We ran PBE0-D4//rev-vdW-DF2 on solid Cr(C13H15)2 (C13H15 has SMILES CC(C)(C)[c-]1ccc2ccccc21) (P21/c phase, molecular solid, 2 formula units in each primitive cell) (remark: the same calculation in rev-vdW-DF2 missed its lab check on differences between like compounds; melting and decomposition are ignored; this method overstates metal-organics' vapor pressures, on average over tenfold) and found that its base-10 logarithm of the vapor pressure in Pa at 25 °C is -3.7, its base-10 logarithm of the vapor pressure in Pa at 150 °C is 2.6, its base-10 logarithm of the vapor pressure in Pa at 200 °C is 4.1, its base-10 logarithm of the vapor pressure in Pa at 250 °C is 5.4 and its temperature for a sublimation pressure of 1 Torr is 410 K.

When the reaction CHNH* → CH* + NH* on Al/Ru-terminated RuAl(110) is calculated with r²SCAN+rVV10//rev-vdW-DF2 (remark: not checked against measurements; the slab's lower magnetic state isn't used), the energy change of the surface reaction, each species adsorbed on its own is -0.71 eV.

We ran r²SCAN ΔSCF on r²SCAN+rVV10 geometries on a C atom (bonded to 3 H and O) of intact adsorbed MeOH on adsorbate-free β-Si3N4(10-10) (adsorbed at an areal density of 0.76/nm²) (remark: not checked against measurements) and found that its initial-state part of the C 1s shift (relative to C bonded to 3 H and O in gaseous MeOH) is 2.81 eV.

When a Ti dopant on a La site in hexagonal lanthanum sesquioxide (space group P-3m1, no. 164) (charge 0, spin 1/2, about Cs symmetry, nucleus: O with 5 La at 2.45 to 2.80 Å, 3.35 Å from the atom with the most spin) is calculated with r²SCAN on HSE06 geometries, the ¹⁷O NQCC is 0.75 MHz and the ∫(ρ↑ − ρ↓) dV over the atom's Voronoi cell is 0.002 electrons.

We ran r²SCAN on (001) cleavage through a layer of substitutional As on Si sites in tetragonal moly disilicide (space group I4/mmm, no. 139) (C11b structure, 2.44 As per nm² or 1 per 4 primitive cells of the plane, charge-neutral cell, cleaved between atomic planes 1.33 Å apart, Si-terminated on both sides) and found that its tensile stress across the cleavage plane when rigidly opened by 0.25 Å is 25.5 GPa, its tensile stress across the cleavage plane when rigidly opened by 0.45 Å is 32.0 GPa, its tensile stress across the cleavage plane when rigidly opened by 0.56 Å is 32.8 GPa, its tensile stress across the cleavage plane when rigidly opened by 0.65 Å is 32.4 GPa, its tensile stress across the cleavage plane when rigidly opened by 0.9 Å is 28.1 GPa and its tensile stress across the cleavage plane when rigidly opened by 1.4 Å is 14.9 GPa.

We ran rev-vdW-DF2//r²SCAN+rVV10 on the etch step (*O)Si(OH)3 + H2O(g) + H2O(g) → *OH + H2O(g) + Si(OH)4(g) (H2O breaking the last Si-O back bond, with a second H2O as the proton's relay; once the site has reacted with 2 H2O) on amorphous Si2N2O surface with 1.7 NH2/nm², 3.4 OH/nm² and 3.4 NH/nm² (at the silicon atom originally bound to oxygen at 1.62, 1.62, 1.63 and 1.63 Å, with the 1.62 Å bond being cleaved, 1.18 nm² slab model) (remark: r2SCAN+rVV10 missed its lab check on barriers; a higher saddle may lie on the way; its edge-sharing tetrahedra may be unusually reactive; one patch of a glass that a learned potential made; one site of one small amorphous model; the surface is metastable, as it has a lower form) and found that its intrinsic activation barrier (referenced to the adsorbed reactants) is 0.96 eV, its barrier height relative to the separated reactants is -0.18 eV, its reverse activation barrier with respect to the adsorbed final state is 0.57 eV and its max(E_later − E_earlier) over all pairs of states on the reaction pathway, desorption included is 1.97 eV.

We ran DD-PBE0 on hydrogen interstitial defect in amorphous Al-Sn-Zn oxide of metal composition Al:Sn:Zn = 1:2:4 (12 sites able to capture electrons sampled, E_F − E_CBM = 0) (remark: a learned potential made the glass; not checked against measurements) and found that its percentage of sites favoring the -1 charge state energetically is 83 % and its percentage of sites favoring the +1 charge state energetically is 17 %.

When N on O's site in monoclinic ZrO2 (space group P21/c) (on the O site with 3 Zr neighbours at a mean 2.09 Å, net spin 1 μB at charge +4 and 0 μB at charge +3, in a metastable form at charge +4) is calculated with HSE (remark: it has rearranged away from the named sites; one charge is never the lowest (negative U); the spin is unsure; the host also self-traps holes; such barriers missed their lab check, and real ones can be far lower), the hole capture barrier E_b (classical, CCD, initial charge state q = +3) is 0.00 eV and the Marcus barrier height for hole trapping at the defect with charge +3 is 0.00 eV.

We ran rev-vdW-DF2 on an ordered monolayer of the alcohol C4H10O (R-OH → RO* + ½ H2, R = butyl) on bare TiN(100) (3.2 molecules per nm², 2 per cell) (remark: this kind of calculation missed its lab check; such changes were mostly too negative) and found that its overlayer-induced change in work function ΔW is 0.03 eV.

When an ordered monolayer of the alkyne C8H6 (R-C≡CH → RCC* + ½ H2, R = phenyl) on pristine (111) facet of Ag (4.63 molecules per square nanometre, with 2 in the computational cell) is calculated with r²SCAN+rVV10 on rev-vdW-DF2 geometries (remark: not checked against measurements), the monolayer formation energy per molecule from the uncoated substrate and the vapor (negative values favorable) is -0.62 eV and the substrate workfunction (WF) before SAM deposition is 4.53 eV.

We ran harmonic transition-state theory on optB88-vdW//rev-vdW-DF2 on the surface step AlH(CH3)2(ads) → AlH(CH3)(ads) + CH3(ads) on Al/Ni-terminated NiAl(110) with a preadsorbed CH3 coverage of 7.5 nm⁻² (slab cell with a surface area of 0.94 nm²) (remark: the same calculation in rev-vdW-DF2 missed its lab check on clean surfaces' barriers; the layer rearranges into a lower form than its reference; the barrier may be far too high, as the path may not begin at the reactant's lowest pose; counts from the reactant's rearranged layer; the top may be too high, as its layer is in a higher form than the reactant's) and found that its 300 °C reverse rate constant per site at unit coverages, log10(k/s⁻¹) is 3.6.

When one impact of a neutral 5 eV O atom on free h-BN monolayer in vacuum (incident along the normal, aimed at a point 0.1 Å from the highest B atom, on a line that passes 0.10 Å from B at the top and 1.38 Å from N at the top, slab at 0 K, at the moment of the greatest force on the projectile) is calculated with r²SCAN+rVV10 on r²SCAN geometries (remark: not checked against measurements; one trajectory, not a mean), the potential energy V (zero for the slab at rest with the projectile far away) is 3.03 eV.

When a W atom (bonded to 6 Cl, and to O of the surface) of intact adsorbed WCl6 on a-HfO2 functionalized with OH at 6.7 groups/nm² (adsorbed at an areal density of 0.84/nm²) is calculated with PBEsol ΔSCF on r²SCAN+rVV10 geometries (remark: its lab check passed, but had no case like this; one small patch, and a learned potential made the glass; its calibration, in a metal, may not carry over; at best metastable, as a reacted form is lower; a bond of the surface opens; less sure, as electrons probably drifted into a level that the hole pulls down; less sure for a transition metal in a compound), the W 4f7/2 binding energy (referenced to the vacuum level of the adsorbate-free surface, calibrated to one measured line) is 39.53 eV.

When polar orthorhombic (Pca21) HfO2 with La on 6.25% of the cation sites, compensating vacancies on 1.56% of the O sites and uncompensated vacancies on 1.56% of the O sites (stress-free, one quasi-random Hf30La2O62 cell, uniform polarization reversal with oxygen crossing the cation planes, through Pbcm) is calculated with GGA-PBEsol (remark: not checked against measurements; an electronic state is unsure), the half the switched polarization along c is 70.3 μC cm⁻².

We ran r²SCAN on an extra Ir atom in amorphous SiO2 with one OH group to six Si (charge 0, mean over cells) (remark: the glass is a bond-switching model) and found that its q_Bader(Ir) at the migration saddle is 0.42 e, its net spin moment at the transition state of migration is 1 μ_B, its Ir nearest-neighbor distance at the top of the migration barrier is 1.57 Å and its transition-state strain energy of the glass matrix for migration is 5.77 eV.

We ran r²SCAN on Cl at an interstitial site in orthorhombic molybdenum mononitride (space group Pnma, no. 62) (energetically most favorable site, Cl dislodges N and takes its place, 6 Mo and 7 N around Cl, host N moved off regular sites) (remark: rough, from a coarse k-mesh) and found that its trace of the relaxation volume tensor is 19.6 Å3.